Computed values

In<sub>4</sub>AsPO<sub>10</sub> [P1, #1] by optB88-vdW (remark: doubtful: it includes the strain energy of another functional's geometry) -> mixing energy relative to In<sub>2</sub>PO<sub>5</sub> and In<sub>2</sub>AsO<sub>5</sub> in the P-1 structure 4.315 meV per atom